At the r2SCAN on r2SCAN+rVV10 geometries level, a free-standing (101) film of 6 cation layers cut from tetragonal (P42/nmc) ZrO2 (indexed on a 3.6 × 3.6 × 5.2 Å cell, bare, doped with 1 N for O and 1 F for O per 45 Å² cell, dopants in the second cation layer) (remark: the same calculation in r2SCAN+rVV10 missed its lab check) shows a segregation energy (mid-slab reference, negative values favourable) of -0.208 eV per N.